{"compound": "Ba2O6SrTe", "space_group": "R-3", "system": "Ag_Sr center, on 1 of 4 sublattice sites", "method": "DFT-r2SCAN", "total magnetic moment per cell [Bohr magnetons]": 1, "maximum site-projected spin moment [Bohr magnetons]": 0.372}
{"compound": "Pb4Se5Sn", "space_group": "Immm", "method": "PET-OMat-S (machine-learned potential)", "volume [Å^3/atom]": 29.6}